| crystal | case | method | remark | thermodynamic threshold energy at 0 K [eV] |
|---|---|---|---|---|
| gas-phase dissociative electron attachment e⁻ + APTES → CH3CH2OSi(CH2CH2)(OCH2CH3)2⁻ (rearranged) + CH2NH2 | parent molecule: (3-aminopropyl)triethoxysilane | r2SCAN-D4//ωB97X-D3(BJ) | not checked against measurements | 2.50 |